Q: What does GGA-PBE give for a copper-for-zinc substitution in MgZnGeO4 (Imma, orthorhombic) (sublattice concentration 1/4)?
A: The substitution energy is 2.12 eV.